Calculated properties

At the DD-PBE0 on HSE06 geometries level, Co on Ga's site in InGaZnO4 (P2/m) (Ga and Zn ordered in rows, charge +1, spin 3/2, about Cs symmetry, nucleus: In with 6 O at 2.15 to 2.31 Å, 3.68 Å from the atom with the most spin) (remark: the ground state is unsure) shows a ¹¹⁵In nuclear quadrupole coupling constant of 228 MHz and a Voronoi atomic spin population ρ of 0.001 electrons.
According to r2SCAN on HSE06 geometries, Mg at the In position in c-indium oxide (charge +1, spin 1, on the In site with 6 O at a mean 2.19 Å, about C1 symmetry, nucleus: In with 6 O at 2.12 to 2.32 Å, 4.28 Å from the atom with the most spin) (remark: a lower, rearranged state exists) has a ¹¹⁵In nuclear quadrupole coupling constant of -111 MHz and a Voronoi atomic spin population ρ of 0.000 electrons.